DFT results

1. Ca2LaVN4 [Pmn21]: r2SCAN meta-GGA (remark: signs depend on the cell's orientation) electronic EO coefficient r33^el -1.68 pm/V, electronic EO coefficient r23^el 0.81 pm/V, electronic EO coefficient r13^el 0.94 pm/V, electronic EO coefficient r51^el 1.01 pm/V, electronic EO coefficient r42^el 0.76 pm/V
2. SrAl2As2 [R-3m]: r²SCAN and r²SCAN+rVV10 static k value 14
3. BaSr3Zr4O12 [Pm]: r2SCAN meta-GGA per-axis rms displacement of Ba atoms from equilibrium at 298 K 0.077 Å, per-axis rms displacement of Sr atoms from equilibrium at 298 K 0.092 Å, per-axis rms displacement of Zr atoms from equilibrium at 298 K 0.058 Å, per-axis rms displacement of O atoms from equilibrium at 298 K 0.093 Å
4. K3BaCu7S6 [C2/m], at a temperature of 300 K: r2SCAN meta-GGA force from third-order IFCs as % of that from second-order IFCs at classical thermal displacements 26, percent 4-phonon contribution to τ⁻¹ of heat-carrying phonons 11, off-diagonal contribution to lattice thermal conductivity in percent 18
5. LiCuO [I4/mmm]: r2SCAN meta-GGA high-frequency relative permittivity 5.45, phonon contribution to the static permittivity 2.44, refractive index n 2.34, birefringence Δn 0.143, below-gap reflectance 0.160, electronic dipole polarizability 4.80 Å³ per formula unit
6. BiScSe3 [P2_1/m]: r²SCAN and r²SCAN+rVV10 highest longitudinal-optic (LO) polar mode frequency 295 1/cm
7. Eu2MgH6 [P-3m1]: r2SCAN meta-GGA (remark: has imaginary modes; without LO-TO splitting) highest-frequency Γ mode without LO–TO splitting 1324 1/cm
8. MgWO4 [Pbcn]: r2SCAN meta-GGA per-axis rms displacement of Mg atoms from equilibrium at 0 K 0.052 Å, per-axis rms displacement of W atoms from equilibrium at 0 K 0.027 Å, per-axis rms displacement of O atoms from equilibrium at 0 K 0.054 Å
9. cubic AlAs, holes: PBEsol on HSE06 bands + spin-orbit coupling highest phonon energy ħω_max 49 meV
10. AgInTe2 [P-4m2], electron carriers: HSE06 + spin-orbit coupling Seebeck coefficient α for a doping density of 1e+18/cm³ at 600 K -263 μV/K, Seebeck coefficient α for a doping density of 1e+19/cm³ at 600 K -128 μV/K, Seebeck coefficient α for a doping density of 1e+20/cm³ at 600 K -90 μV/K
11. SiO2 [C222_1]: r2SCAN meta-GGA elastic compliance S11 at 0 K 18.0 1/TPa, elastic compliance S22 at 0 K 13.6 1/TPa, elastic compliance S33 at 0 K 17.9 1/TPa, elastic compliance S12 at 0 K -0.67 1/TPa, elastic compliance S13 at 0 K 7.14 1/TPa, elastic compliance S23 at 0 K -4.86 1/TPa
12. LiSrP [P6_3/mmc], at a temperature of 600 K: r2SCAN meta-GGA median mean free path of heat carriers 8.8 nm, median group velocity of heat-carrying phonons 3.1 km s⁻¹, median τ_ph (heat carriers) 2.8 ps
13. La4MnSi3O13 [P63], at 300 K: r²SCAN+U κ_lat 1.9 W/(m·K), isotopically pure κ_ph 1.9 W/(m·K), κ_lat (grain size 100 nm) 1.6 W/(m·K), lattice heat diffusivity 0.82 mm²/s, ρc_v 2.28 MJ/(m³ K), heat-capacity-weighted anharmonic phonon linewidth as a percentage of frequency 2.9
14. BiTi8O7 [Cmmm]: r2SCAN meta-GGA (remark: has imaginary modes; may be too low, without LO-TO splitting) upper limit of the phonon spectrum 568 1/cm
15. Sr2GaSbSe5 [Cmc21], at 300 K: r²SCAN+rVV10 κ_lat 1.1 W/(m·K), isotopically pure κ_ph 1.1 W/(m·K), κ_lat (grain size 100 nm) 0.95 W/(m·K), lattice heat diffusivity 0.74 mm²/s, ρc_v 1.49 MJ/(m³ K), heat-capacity-weighted anharmonic phonon linewidth as a percentage of frequency 3.2
16. SrCoN3 [C2/m]: r2SCAN meta-GGA upper limit of the phonon spectrum 1941 1/cm, average phonon frequency 409 1/cm, Debye characteristic temperature from the first moment of the phonon spectrum 785 K, largest gap in the phonon spectrum 1055 1/cm, phonon zero-point energy E_ZP 76.1 meV/atom, specific heat at constant volume at 298 K 0.498 kJ/(kg K)
17. monoclinic CuF2 [P2_1/c]: r2SCAN meta-GGA root-mean-square displacement of copper atoms along a at 298 K 0.093 Å, rms displacement of Cu along the b axis at 298 K 0.102 Å, r.m.s. amplitude of thermal vibration of Cu along the c-axis at T = 298 K 0.082 Å, root-mean-square displacement of fluorine atoms along a at 298 K 0.111 Å, rms displacement of F along the b axis at 298 K 0.126 Å, r.m.s. amplitude of thermal vibration of F along the c-axis at T = 298 K 0.107 Å
18. V2S3 [P-1]: r2SCAN meta-GGA ΔH_f -1.2 eV per atom
19. Al9Si2O16(BO3) [Cm]: r2SCAN meta-GGA powder SHG coefficient 0.14 pm/V, largest nonlinear optical coefficient d with fundamental and second harmonic polarised in the same direction 0.21 pm/V, Miller's ratio 0.030 pm/V
20. BaMoO3 [P4/mmm]: r²SCAN+U percent change in lattice parameter a per 1% change in volume 0.37, percent change in lattice parameter c per 1% change in volume 0.26
21. MgHg2CdS4 [I-42m]: r²SCAN+rVV10 r.m.s. amplitude of thermal vibration of S along the c-axis at T = 298 K 0.124 Å, 298 K rms displacement ⟨u_⊥c²⟩^(1/2) of sulfur atoms 0.130 Å
22. K2NiAs2 [Cmcm]: r²SCAN and r²SCAN+rVV10 highest longitudinal-optic (LO) polar mode frequency 337 1/cm
23. LaTiAsO2 [Cmcm], holes: r²SCAN + spin-orbit coupling (remark: The undoped crystal's own electrons and holes change the coefficient by 10 μV/K or more up to 10¹⁹ per cm³ at 300 K, up to 10²⁰ at 600 K and up to 10²⁰ at 900 K, and the second set's often at heavier doping and lower temperature too. Those values, of which some even have their sign reversed, hang on the overlap, and on giving electrons and holes the same relaxation time. r2SCAN can close a real gap. HSE06 gives these bands a gap of 0.04 eV) highest power factor normalised by the relaxation time at 300 K 4.3 ×10¹⁰ W/(m K² s), highest power factor normalised by the relaxation time at 600 K 8.2 ×10¹⁰ W/(m K² s), highest power factor normalised by the relaxation time at 900 K 8.3 ×10¹⁰ W/(m K² s)
24. ThOs4As12 [Im-3]: HSE06 hybrid DFT high-frequency relative permittivity 19.8, refractive index n 4.45, birefringence Δn 0.000, below-gap reflectance 0.401, electronic dipole polarizability 64.6 Å³ per formula unit